Calculated properties

amorphous SiO2 with 4.1 OH per nm², band of the Si-O stretch of OH bonded to Si (the lower in wavenumber of 2 such; one mode per cell) at the reacting site after the step O-H* + O-Hf(OH)3* → (O)2Hf(OH)2* + H2O (earlier: HfCl4 binds at O-H and loses Cl as HCl, then H2O replaces the grafted group's Cl with OH, releasing HCl (three times)), 1.5 nm² cell by DFT-PBEsol (remark: such values missed their lab check in r2SCAN+rVV10; one small patch, and a learned potential made the glass; the product may have lower forms) -> ω_harm 1002 cm^-1